Simulation summary

Formula & Space group & System & Method & Remark & Result \\
\hline
diamond cubic elemental silicon & - & pair made of substitutional arsenic and a nitrogen interstitial, lowest-energy configuration for each charge state & r²SCAN & - & relaxation volume in charge state 0 10.5 Å3; lowest (most negative or least positive) strain derivative of the formation energy among defect orientations, (001) biaxial tension, q = 0 -111 meV/%; biaxial strain coefficient of the defect formation energy ((001) plane, tensile positive), highest value over all orientations, charge state 0 -18 meV/%; strain derivative of the defect formation energy for uniaxial stress along [110] (tensile strain positive), charge state 0, minimum over defect orientations -97 meV/%; strain sensitivity of the defect formation energy under [110] uniaxial tensile stress, signed maximum over orientations (q = 0) 14 meV/% \\
4H-carborundum & P6_3mc & pair made of a substitutional oxygen impurity at the carbon site and a fluorine interstitial, lowest-energy configuration for each charge state & HSE06 & not checked against measurements & charge-state +1 relaxation volume, Fermi level pinned to the valence band edge 9.5 Å3; relaxation volume for q = +1, EF at the CBM 9.9 Å3; change in formation energy per unit tensile biaxial strain in the (001) plane for charge state +1 with the Fermi level at the valence band maximum -267 meV/%; rate of change of the formation energy with uniaxial-stress tensile strain along [100], q = +1, Fermi energy at the valence band edge, lowest value over orientations -154 meV/%; maximum strain derivative of the defect formation energy over orientations, uniaxial tension along [100], charge state +1, Fermi level at the VBM -8 meV/% \\
alpha-quartz silicon(IV) oxide & P3_221 & substitutional carbon impurity at the silicon site, lowest-energy configuration for each charge state & HSE06 & not checked against measurements & relaxation volume in charge state 0 -36.5 Å3; slope of the defect formation energy versus biaxial strain in the (001) plane (tensile positive) for charge state 0 128 meV/%; strain derivative of the defect formation energy for uniaxial stress along [100] (tensile strain positive), charge state 0, minimum over defect orientations 29 meV/%; strain sensitivity of the defect formation energy under [100] uniaxial tensile stress, signed maximum over orientations (q = 0) 77 meV/% \\
monoclinic hafnium(IV) oxide & P2_1/c & pair made of a substitutional aluminum impurity at the hafnium site and an oxygen vacancy, lowest-energy configuration for each charge state & r²SCAN & not checked against measurements & relaxation volume in charge state 0 -2.9 Å3 \\
wurtzite AlN & P63mc & Mn on Al's site, in its lowest form at each charge & r²SCAN & not checked against measurements & charge-state +1 relaxation volume, Fermi level pinned to the valence band edge 0.9 Å3; relaxation volume for q = +1, EF at the CBM 7.6 Å3; change in formation energy per unit tensile biaxial strain in the (001) plane for charge state +1 with the Fermi level at the valence band maximum 36 meV/%; rate of change of the formation energy with uniaxial-stress tensile strain along [100], q = +1, Fermi energy at the valence band edge, lowest value over orientations -25 meV/%; maximum strain derivative of the defect formation energy over orientations, uniaxial tension along [100], charge state +1, Fermi level at the VBM 32 meV/% \\
α-aluminum(III) oxide & - & substitutional bromine impurity at the oxygen site, lowest-energy configuration for each charge state & DD-r²SCAN & not checked against measurements & charge-state +1 relaxation volume, Fermi level pinned to the valence band edge 16.0 Å3; relaxation volume for q = +1, EF at the CBM 24.1 Å3; change in formation energy per unit tensile biaxial strain in the (001) plane for charge state +1 with the Fermi level at the valence band maximum -338 meV/%; rate of change of the formation energy with uniaxial-stress tensile strain along [100], q = +1, Fermi energy at the valence band edge, lowest value over orientations -143 meV/%; maximum strain derivative of the defect formation energy over orientations, uniaxial tension along [100], charge state +1, Fermi level at the VBM -107 meV/% \\